With transition-state theory on r2SCAN+rVV10, we obtain for the reaction Ru(EtCp)* + H2 → RuH(EtCp)* + H* (with that H on an atom that held the fragment) on amorphous SiO2 with 4.1 OH per nm², carrying the product of O-H* + Ru(EtCp)(dmpd) → O-Ru(EtCp)* + Hdmpd (1.45 nm² cell, gas at 10 Pa) (remark: not checked against measurements; one patch of a glass that a learned potential made; the precursor's own reaction is doubtful; the reference surface isn't in its lowest form; the reference surface relaxed to a lower form; the slab has a lower form) a log10 of the pre-exponential factor for the reaction from the adsorbed state in s⁻¹ at 250 °C of 12.8 and a log10(k/s⁻¹) from the adsorbed state at 250 °C of 5.0.

With transition-state theory on r2SCAN+rVV10, we obtain for the reaction Hf(NMe2)4 → Hf(NMe2)3* + NMe2* (Hf(NMe2)4 = tetrakis(dimethylamido)hafnium) on bare Ru(0001) (1.01 nm² cell, gas at 10 Pa) (remark: this method missed its lab check on sticking probabilities; crowded by its periodic images; with estimated vibrations) a log10 of the pre-exponential factor for the reaction from the adsorbed state in s⁻¹ at 250 °C of 13.1 and a log10(k/s⁻¹) from the adsorbed state at 250 °C of 5.9.